According to B3LYP-D4/C-PCM, transition state 2 of the aqueous-phase Sc(OH)F(H2O)-OSc(OH)2(H2O) + H3PO4 reaction (Sc–O scission, cluster model of Sc2O3) (3 further explicit waters, etchant at 1 mol/L, a path on which the metal first binds the new group; at this point: Sc-O forms) has a Sc-O bond distance (bond to the leaving group) of 2.107 Å, an imaginary-mode frequency ν_i (magnitude) of 61 1/cm, an interatomic distance r(Sc-O) for the developing bond of 3.023 Å and a bond angle between the attacking and departing groups of 84 deg.